Calculations on the transformation of CH3C(O)OOH plus SiHF(GeH3)2 into CH3COOH plus SiF(OH)(GeH3)2 under aqueous conditions (1 M undissociated species in pure water, implicit solvent only) with ωB97M-V/SMD//B3LYP-D4 (remark: checked against only a few measurements) yield a reaction free energy at 25 °C of -438.0 kJ/mol and an E_el(products) − E_el(reactants) of -446.6 kJ/mol.
Calculations on the third transition state in the aqueous cleavage of the Si-O bond of Si((CH2)3NH2)(OH)2-OSiH3 (a cluster model of a low-k film or a silane's monolayer) by water (3 further explicit waters, in pure water, associative path; at this point: Si-O breaks) with B3LYP-D4/C-PCM yield an interatomic distance r(Si-O) for the bond to the departing group of 2.286 angstrom and a magnitude of the unstable-mode frequency of 172 1/cm.
Calculations on Y on Si's site in Si2ON2 (Cmc21) with r2SCAN yield a no. of unpaired e⁻ (charge +3) of 0.0, a no. of unpaired e⁻ (charge 0) of 1 and a no. of unpaired e⁻ (charge -1) of 0.0.
With PBEsol, we obtain for W4/Mo(110) (no reaction with the surface) (remark: the same calculation in r2SCAN+rVV10 missed its lab check) an energy of the heaped or upright form less the flat-lying form of 2.30 eV.